Calculated properties

According to DFT-r2SCAN, MgCd2ZnSe4 in Pm (at 0.5 GPa) has a maximum distance from Mg to its first-shell neighbors of 2.614 Å and a relative change in volume ΔV/V0 of -0.909 %.
According to DFT-HSE06, Mg₂Zn₃CdS₂Se₄ in P1, #1 (biaxial ε∥ = -4.5%, (100) plane) has a maximum distance from Mg to its first-shell neighbors of 2.542 Å and a lattice strain Δd/d0 of the (100) planes of 3.358 %.